DFT results

| crystal | symmetry | system | functional | R(589 nm) [%] | 589 nm refractive index | optical extinction coefficient at a wavelength of 589 nm | 193 nm refractive index | optical extinction coefficient at a wavelength of 193 nm | measured |
|---|---|---|---|---|---|---|---|---|---|
| diaboleite (H4Pb2CuO4Cl2) | - | - | GGA-PBEsol | 15.25 | 2.281 | 0.025 | 2.041 | 1.536 | refractive index = 1.98 (diaboleite, single crystal) |
| VNbGe2 | P-6m2 | at 5 GPa | r²SCAN | 47.10 | 3.242 | 2.554 | 2.236 | 2.544 | - |